Calculated properties

At the DFT-PBEsol level, the Ga2 Mn1 Ti1(110) surface [Pmmm] (slab thickness = 6.6 Å) shows a net magnetization of 0.59 μB/atom.
According to PBEsol+U, F3 Li1 V1 [R3c] has a maximum site-projected spin moment of 2.753 Bohr magnetons.